Calculated properties

Compound & Symmetry & Functional & TCR at room temperature [% per K] & ρ(77 K) [μΩ·cm] & 300 K resistivity of a 8 nm line along the most conductive of the three axes [μΩ·cm] & Current-weighted electron mean free path at room temperature [nm] & Drude lifetime τ$_{D}$ at room temperature [fs] & Carrier thermal conductivity at room temperature according to the Wiedemann–Franz law [W m⁻¹ K⁻¹] \\
\hline
hexagonal NdPdP & P6$_{3}$/mmc & DFT-r2SCAN & 0.36 & 7.1 & 58 & 8.7 & 14 & 17 \\
TiCu2P & I41/amd & DFT-r2SCAN & 0.39 & 4.4 & 51 & 5.6 & 13 & 19 \\
NaCl-type ErP & - & DFT-r2SCAN & 0.41 & 2.2 & 100 & 29 & 42 & 26 \\
tetragonal Nb$_{3}$B$_{2}$ & P4/mbm & DFT-r2SCAN & 0.43 & 0.62 & 18 & 18 & 25 & 83 \\
orthorhombic BaPtIn$_{2}$ & Cmcm & DFT-r2SCAN & 0.34 & 6.4 & 46 & 8.1 & 12 & 25 \\
D019 YAl3 & P63/mmc & DFT-r2SCAN & 0.39 & 1.7 & 16 & 12 & 16 & 48 \\
rhombohedral Ni$_{2}$AuSn$_{4}$ & R$\bar{3}$m & DFT-r2SCAN & 0.35 & 1.8 & 20 & 14 & 15 & 74 \\
rhombohedral Sr$_{3}$Ca$_{2}$Al$_{9}$ & R$\bar{3}$m & DFT-r2SCAN & 0.38 & 4.2 & 41 & 7.2 & 13 & 21 \\